First-principles data

| Crystal | Space group | Case | Theory | Remark | log₁₀ of the permeability Φ (atoms m⁻¹ s⁻¹) at 800 °C |
|---|---|---|---|---|---|
| Ti2AlN | P63/mmc | C migration by the interstitial mechanism, at rest C takes a site of N and pushes that atom out, in the fastest direction, within the (001) plane, under 1 bar each of CH4 and H2, as if the solution stayed dilute and no compound formed | RPBE + harmonic transition-state theory on rescaled r²SCAN geometries and vibrations | not checked against measurements; the lowest interstitial has a host atom off its site, which may take a high barrier to reach; in the undisturbed crystal it would dissolve less, bind to vacancies more strongly and perhaps move faster; reaching this path from the most stable site may cost more; beyond the dilute limit, so only a formal value | 12.1 |
| Ni2Al3 | P-3m1 | B_i diffusion, resting configuration: B substituting for Ni, displaced Ni atom pushed off its site, maximum-diffusivity direction within the (001) plane, P_B2H6 = P_H2 = 1 bar, dilute solution assumed, no compound formed | r²SCAN + harmonic transition-state theory | not checked against measurements; the lowest interstitial has a host atom off its site, which may take a high barrier to reach; in the undisturbed crystal it would dissolve less, bind to vacancies more strongly and perhaps move faster; reaching this path from the most stable site may cost more; beyond the dilute limit, so only a formal value | 16.5 |